Calculated properties

At the PBE level, Sr4PbFe3O12 (No. 204) shows an energy of formation of -1.84 eV per atom. According to r²SCAN+rVV10, AlReCl8 (No. 63) has an energy of formation of -1.23 eV per atom. According to r²SCAN, Li2MgGe (Pmmn) has a density of 2.69 g/cm³, an energy above competing phases of 32 meV/atom, a cohesive energy of 2.54 eV/atom and a states at Fermi level of 0.15 per eV per atom. According to r²SCAN, La2ScGe2 (No. 127) has a volume of 26.3 Å³ per atom.